{"compound": "amorphous SiO2 with 4.1 F per nm²", "system": "etch step (*O)2SiF2 + H(g) → (*O)SiHF2 + *O• (H• breaking the Si-O back bond, from the Si side), at a site with one Si that starts bonded to F at 1.56, F at 1.58, O at 1.60 and O at 1.61 Å, whose 1.60 Å bond breaks, 1.45 nm² cell", "method": "transition-state theory on RPBE//r2SCAN+rVV10", "remark": "r2SCAN+rVV10 missed its lab check on barriers; a lower path may exist; one patch of a glass that a learned potential made; one site of one small amorphous model; semilocal DFT tends to lower or remove radicals' barriers; the surface is metastable, as it has a lower form", "base-10 logarithm of the reaction rate in s⁻¹ per unoccupied site, starting from the gaseous reactant at 1 Torr and 25 °C": -32.1, "base-10 logarithm of the reaction rate in s⁻¹ per unoccupied site, starting from the gaseous reactant at 1 Torr and 250 °C": -16.0, "base-10 logarithm of the reaction rate in s⁻¹ per unoccupied site, starting from the gaseous reactant at 1 Torr and 600 °C": -7.5}
{"compound": "fluorinated bixbyite In2O3(111), with 3.4 F per nm²", "system": "ligand transfer F* + HI → I* + HF, which hands I to a top In atom (originally bonded to 3 O and 3 F), 1.78 nm² cell", "method": "transition-state theory on RPBE//r2SCAN+rVV10", "remark": "r2SCAN+rVV10 missed its lab check on barriers", "log10 of the rate per vacant site in s⁻¹ for barrier crossing from the gas phase, 1 Torr and 150 °C": -7.7, "log10 of the rate per vacant site in s⁻¹ for barrier crossing from the gas phase, 1 Torr and 250 °C": -5.8, "log10 of the rate per vacant site in s⁻¹ for barrier crossing from the gas phase, 1 Torr and 350 °C": -4.4}
{"compound": "mono-Cl-terminated Si(100)-(2×1) (one Cl bonded to each dimer atom)", "system": "etch step Cl2(g) → Cl (held as an anion, near the surface but with no covalent bond to it) + Cl (on the site's own Si and its neighbour Si), with the surface's Si-Si (the named bond) parted (the first reaction of Cl2 near the Si-Si dimer bond of (*Ge)(*Si)(*SiCl)SiCl; Ge in place of one of the site's Si neighbours), 1.18 nm² supercell", "method": "transition-state theory on HSE06-D3(BJ)//r2SCAN+rVV10", "remark": "r2SCAN+rVV10 missed its lab check on barriers; another bond may react more easily", "log10 of the rate per vacant site in s⁻¹ for barrier crossing from the gas phase, 1 Torr and 25 °C": -8.3, "log10 of the rate per vacant site in s⁻¹ for barrier crossing from the gas phase, 1 Torr and 250 °C": -3.7, "log10 of the rate per vacant site in s⁻¹ for barrier crossing from the gas phase, 1 Torr and 600 °C": -1.1, "log10 of the rate constant (s⁻¹) from the adsorbed state at 25 °C": -1.7, "log10 of the rate constant (s⁻¹) from the adsorbed state at 250 °C": 4.0}
{"compound": "2×1 reconstruction of the clean Ge(001) surface", "system": "reaction C2H2(g) → C2H2* (addition to dangling bonds; one C atom bonds to each site) at the two atoms of one dimer (bare Ge and bare Ge), 2.56 nm² supercell", "method": "transition-state theory on r2SCAN+rVV10", "remark": "this method missed its lab check on barriers", "log₁₀ of the rate of crossing the barrier from the gas, per free site, in s⁻¹, at p = 1 Torr and T = 500 °C": 4.7, "log10 of the rate constant in s⁻¹ from the adsorbed state at 300 °C": 10.4, "log10 of the rate constant in s⁻¹ from the adsorbed state at 400 °C": 10.6, "log10 of the rate constant in s⁻¹ from the adsorbed state at 500 °C": 10.8}
{"compound": "H-covered Si(110) surface, apart from the reacting sites", "system": "reaction Si2H6(g) → SiH3* + SiH3* (dissociative adsorption) at two bonded surface atoms (bare Ge and bare Ge), 1.25 nm² supercell", "method": "transition-state theory on rev-vdW-DF2//r2SCAN+rVV10", "remark": "r2SCAN+rVV10 missed its lab check on barriers", "log₁₀ of the rate of crossing the barrier from the gas, per free site, in s⁻¹, at p = 1 Torr and T = 400 °C": -2.3, "log₁₀ of the rate of crossing the barrier from the gas, per free site, in s⁻¹, at p = 1 Torr and T = 600 °C": -1.4, "log₁₀ of the rate of crossing the barrier from the gas, per free site, in s⁻¹, at p = 1 Torr and T = 800 °C": -0.8, "log₁₀ of the rate of crossing the barrier from the gas, per free site, in s⁻¹, at p = 1 Torr and T = 1000 °C": -0.3, "log10 of the rate constant in s⁻¹ from the adsorbed state at 400 °C": 5.5, "log10 of the rate constant in s⁻¹ from the adsorbed state at 600 °C": 6.9}
{"compound": "(0001)-oriented LaF3 surface", "system": "ligand transfer F* + Hacac → acac* + HF, which hands acac to a top La atom (originally bonded to 9 F), 1.33 nm² supercell", "method": "transition-state theory on r2SCAN+rVV10", "remark": "this method missed its lab check on barriers; a higher saddle may lie on the way; a lower path may exist; other bonds change too; the products lie above the transition state", "log10 of the rate per vacant site in s⁻¹ for barrier crossing from the gas phase, 1 Torr and 250 °C": 2.2, "log10 of the rate per vacant site in s⁻¹ for barrier crossing from the gas phase, 1 Torr and 350 °C": 1.9, "log10 of the rate constant (s⁻¹) from the adsorbed state at 150 °C": 1.6, "log10 of the rate constant (s⁻¹) from the adsorbed state at 250 °C": 3.9, "log10 of the rate constant (s⁻¹) from the adsorbed state at 350 °C": 5.5}
{"compound": "α-Al2O3(0001), hydroxylated, 15.3 bridging OH groups/nm²", "system": "reaction O-AlMe2* + O3 → O-AlMe(CH2-OOOH)* (oxidant's insertion; following O-H* + AlMe3 → O-AlMe2* + CH4; the grafted Al is bonded to one O and one OH of the surface), 1.37 nm² supercell", "method": "transition-state theory on r2SCAN+rVV10", "remark": "not checked against measurements; a higher saddle may lie on the way; one determinant describes ozone poorly", "log₁₀ of the rate of crossing the barrier from the gas, per free site, in s⁻¹, at p = 1 Torr and T = 300 °C": 3.6, "log₁₀ of the rate of crossing the barrier from the gas, per free site, in s⁻¹, at p = 1 Torr and T = 400 °C": 3.5}
{"compound": "clean GaAs(001) with the c(4×4)β reconstruction", "system": "reaction PH3(g) → PH2* + H* (dissociative adsorption) at the two atoms of one dimer (bare As and bare As), dimer located midway along its block, lateral cell area 1.28 nm²", "method": "transition-state theory on HSE06-D3(BJ)//r2SCAN+rVV10", "remark": "r2SCAN+rVV10 missed its lab check on barriers", "log₁₀ of the rate of crossing the barrier from the gas, per free site, in s⁻¹, at p = 1 Torr and T = 400 °C": -9.2, "log₁₀ of the rate of crossing the barrier from the gas, per free site, in s⁻¹, at p = 1 Torr and T = 550 °C": -7.0, "log₁₀ of the rate of crossing the barrier from the gas, per free site, in s⁻¹, at p = 1 Torr and T = 700 °C": -5.3, "log10 of the rate constant in s⁻¹ from the adsorbed state at 400 °C": -2.7, "log10 of the rate constant in s⁻¹ from the adsorbed state at 550 °C": 0.0, "log10 of the rate constant in s⁻¹ from the adsorbed state at 700 °C": 1.8}
{"compound": "β-Si3N4(0001) (NH2: 6.0 nm⁻², NH: 6.0 nm⁻²)", "system": "etch step (*N)SiF3 + H2(g) → *NH + SiHF3(g) (H2 breaking the last Si-N back bond; once the site has reacted with 2 HF; the site also has a dative bond), cell area 1.50 nm²", "method": "transition-state theory on r2SCAN+rVV10", "remark": "this method missed its lab check on barriers; the reference surface relaxed to a lower form", "base-10 logarithm of the reaction rate in s⁻¹ per unoccupied site, starting from the gaseous reactant at 1 Torr and 25 °C": -28.1, "base-10 logarithm of the reaction rate in s⁻¹ per unoccupied site, starting from the gaseous reactant at 1 Torr and 250 °C": -14.6, "base-10 logarithm of the reaction rate in s⁻¹ per unoccupied site, starting from the gaseous reactant at 1 Torr and 600 °C": -7.4}
{"compound": "Cl-covered Si(001)-2×1, with one C atom just under the site", "system": "reaction H2(g) + Cl* → H* + HCl(g) (exchange with a surface group; the two bonds swap partners) at a surface Si atom, 2.36 nm² cell", "method": "transition-state theory on RPBE//r2SCAN+rVV10", "remark": "not checked against measurements", "log₁₀ of the rate of crossing the barrier from the gas, per free site, in s⁻¹, at p = 1 Torr and T = 400 °C": -13.1, "log₁₀ of the rate of crossing the barrier from the gas, per free site, in s⁻¹, at p = 1 Torr and T = 600 °C": -9.2, "log₁₀ of the rate of crossing the barrier from the gas, per free site, in s⁻¹, at p = 1 Torr and T = 800 °C": -6.7, "log₁₀ of the rate of crossing the barrier from the gas, per free site, in s⁻¹, at p = 1 Torr and T = 1000 °C": -5.0}
{"compound": "Si(001) 2×1 surface, H-terminated away from the reaction site, with one Ga atom immediately beneath the site", "system": "reaction SiH2Cl2(g) → SiH2Cl* + Cl* (dissociative adsorption) at the two atoms of one dimer (bare Si and bare Si), 2.36 nm² supercell", "method": "transition-state theory on HSE06-D3(BJ)//r2SCAN+rVV10", "remark": "r2SCAN+rVV10 missed its lab check on barriers", "log₁₀ of the rate of crossing the barrier from the gas, per free site, in s⁻¹, at p = 1 Torr and T = 400 °C": 1.5, "log₁₀ of the rate of crossing the barrier from the gas, per free site, in s⁻¹, at p = 1 Torr and T = 600 °C": 1.6, "log₁₀ of the rate of crossing the barrier from the gas, per free site, in s⁻¹, at p = 1 Torr and T = 800 °C": 1.7, "log₁₀ of the rate of crossing the barrier from the gas, per free site, in s⁻¹, at p = 1 Torr and T = 1000 °C": 1.8, "log10 of the rate constant in s⁻¹ from the adsorbed state at 400 °C": 8.4, "log10 of the rate constant in s⁻¹ from the adsorbed state at 600 °C": 9.2}
{"compound": "H-covered diamond(001)-2×1", "system": "reaction CH3(g) + H* → CH4(g) (abstraction by a radical) at a surface C atom, 1.01 nm² supercell", "method": "transition-state theory on RPBE//r2SCAN+rVV10", "remark": "r2SCAN+rVV10 missed its lab check on barriers", "log₁₀ of the rate of crossing the barrier from the gas, per free site, in s⁻¹, at p = 1 Torr and T = 700 °C": 0.9, "log₁₀ of the rate of crossing the barrier from the gas, per free site, in s⁻¹, at p = 1 Torr and T = 900 °C": 1.5, "log₁₀ of the rate of crossing the barrier from the gas, per free site, in s⁻¹, at p = 1 Torr and T = 1100 °C": 1.9}
{"compound": "bare Ir(111)", "system": "etch step SF6(g) → 3 F (each on 1 Ir) + SF3 (near the surface, with no covalent bond to it), where the SF3 is held as a cation (SF6 breaking its S-F bond), 1.02 nm² cell", "method": "transition-state theory on RPBE//r2SCAN+rVV10", "remark": "not checked against measurements; a structure isn't fully relaxed", "log10 of the rate per vacant site in s⁻¹ for barrier crossing from the gas phase, 1 Torr and 25 °C": -13.9, "log10 of the rate per vacant site in s⁻¹ for barrier crossing from the gas phase, 1 Torr and 250 °C": -6.1, "log10 of the rate per vacant site in s⁻¹ for barrier crossing from the gas phase, 1 Torr and 600 °C": -1.7}
{"compound": "amorphous InGaZnO4 with 6.9×10¹⁴ OH/cm²", "system": "reaction O-Ti(OiPr)3* + H2O → O-Ti(OH)(OiPr)2* + iPrOH (co-reactant's ligand exchange; following O-H* + Ti(OiPr)4 → O-Ti(OiPr)3* + iPrOH; the grafted Ti is bonded to one O and one OH of the surface), 1.16 nm² supercell", "method": "transition-state theory on RPBE//r2SCAN+rVV10", "remark": "r2SCAN+rVV10 missed its lab check on barriers; one patch of a glass that a learned potential made; the products lie above the transition state", "log₁₀ of the rate of crossing the barrier from the gas, per free site, in s⁻¹, at p = 1 Torr and T = 200 °C": 0.3, "log₁₀ of the rate of crossing the barrier from the gas, per free site, in s⁻¹, at p = 1 Torr and T = 300 °C": 0.6, "log₁₀ of the rate of crossing the barrier from the gas, per free site, in s⁻¹, at p = 1 Torr and T = 400 °C": 0.8, "log10 of the rate constant in s⁻¹ from the adsorbed state at 100 °C": 3.6, "log10 of the rate constant in s⁻¹ from the adsorbed state at 200 °C": 5.5, "log10 of the rate constant in s⁻¹ from the adsorbed state at 300 °C": 6.8}